DFT results

r2SCAN predicts that a (100) slab of Ga5Ge [No. 65] has an E_surf of 0.35 J/m^2.
r2SCAN predicts that a (104) slab of Al2Ca2O9Sn2 [No. 60] has an E_surf of 1.53 J/m^2.
r2SCAN gives a (131) slab of C5Ta2Zr4 [No. 12] an E_surf of 1.90 J/m^2.
r2SCAN gives the (001) surface of Hf2CoSi2 [C2/m] an E_surf of 2.18 J/m^2.